Q: What does HSE06 give for rhombohedral Y₂CBr₂ [R3̄m, rhombohedral]?
A: The calculated Eg is 1.58 eV.

Q: What does HSE06 give for LiPO3 [Pbcm]?
A: The calculated Eg is 7.44 eV.

Task: estimate the r2SCAN result for LiTcO4 [P21/c].
Answer: calculated Eg 3.87 eV

Q: What does HSE06 give for orthorhombic TlLaZrS₆ [Pmmm, orthorhombic]?
A: The calculated Eg is 1.21 eV.